Calculations on oxygen at the [1-10] tilt Σ11 (113) symmetric coincidence-site-lattice grain boundary in FCC Rh (energetically preferred interstitial position, 0.84 nm² of boundary area per solute atom) with r²SCAN (remark: this method missed its lab check) yield a ΔE_seg from a bulk Rh interstitial site (negative = attractive) of -0.64 eV.